Calculated properties

formula	symmetry	system	theory	remark	result	experimental value
Ba2CuSi2O7	C2/c, No. 15	neutral Ar at an interstitial site, simulation box of 24 atoms	PBEsol	doubtful: two programs disagree under PBEsol	calculated widest gap near the Fermi level 2.596 eV; calculated gap between filled and empty levels 0.495 eV	-
InAl4As4Sb	Cm	-	r2SCAN	-	electron effective mass 0.11 electron masses	-
Zr3Ni2Si4	C2/m, No. 12	substitutional Hf impurity at the Zr site (13-fold site), 1 out of 9	PBEsol	-	density of states within about 0.4 eV of the Fermi level 0.396 states/eV per atom	-
LaBiAl2O6	R3, No. 146	substitutional Sn impurity at the Bi site, 1 out of 4	SOGGA11-X	-	calculated gap between filled and empty levels 2.935 eV; net spin moment of the cell 1 μB; largest spin moment on one atom 0.422 μB	-
Au2InSn	-	(100) film, t_film ≈ 8 Å, surface ∥ parent {11-20}_hex, Sb replacing the outermost In	r2SCAN	-	calculated band gap 0.0 eV	-
TaW2Mo4	Cm, No. 8	-	PBEsol	-	density of states within about 0.2 eV of the Fermi level 0.456 states/eV per atom; shear modulus (Hill average) 131.1 GPa; Young's modulus (Hill average) 340.8 GPa; Poisson's ratio (Hill average) 0.299; longitudinal speed of sound in a polycrystal 5.702 km/s; transverse speed of sound in a polycrystal 3.051 km/s	-
Zr5Ge3O	P-31m, No. 162	substitutional Hf impurity at the Zr site (8-fold site), 1 out of 30	r2SCAN	-	density of states within about 0.4 eV of the Fermi level 0.406 states/eV per atom	-
zinc-blende ZnTe	-	substitutional Cd impurity at the Zn site, dopant: Cd, 6.25%	DD-RSH-CAM	-	calculated widest gap near the Fermi level 2.425 eV; calculated gap between filled and empty levels 2.425 eV	undoped ZnTe (zincblende, F-43m): band gap 2.3 eV
LaNi2Si2	P4/nmm	neutral Si-on-Ni antisite (4-fold site), 30-atom cell	r2SCAN	-	mean outward shift of the defect site's first shell of neighbours 0.105 Å; largest shift of a host atom 0.109 Å	-
NbC	P-6m2	-	HSE12	-	density of states within about 0.4 eV of the Fermi level 0.569 states/eV per atom	-
Y5N	R-3m, No. 166	(11-20) face, slab thickness = 6.9 Å	v2-sregTM	-	density of states within about 0.2 eV of the Fermi level 1.514 states/eV per atom	-
Sr2CaPt4Ga3	C222	Ni substituting for Pt (site 3 of 3), 1 in 12	r2SCAN	-	substitution energy 2.0 eV	-
InB3N4	P3m1, No. 156	(11-20) face, slab thickness = 5.5 Å	r2SCAN	doubtful: the cells may differ in a second way, such as a distortion that only some of them made, so their differences needn't come from the stated change	ionization energy 5.1 eV	-
Ca2MnGaO5	Cm, No. 8	substitutional P impurity at the O site (next to 1 Ga), 1 out of 20	r2SCAN+rVV10	doubtful: it includes the strain energy of another functional's geometry	substitution energy 5.3 eV	-
TbIrSi3	I4mm	-	PBEsol	-	lattice constant a 4.148 Å; lattice constant c 9.751 Å; density 8.619 g/cm³; mean distance to the nearest neighbour 2.473 Å; shortest distance between two atoms 2.316 Å	-
wolframite-type InVO4	P2/c	Al substituting for In, 1 in 4	r2SCAN	-	lattice constant a 4.620 Å; lattice constant b 5.584 Å; lattice constant c 4.892 Å; mean distance from the doped site to its 6 nearest neighbours 1.982 Å; change in volume per atom -4.251 %	-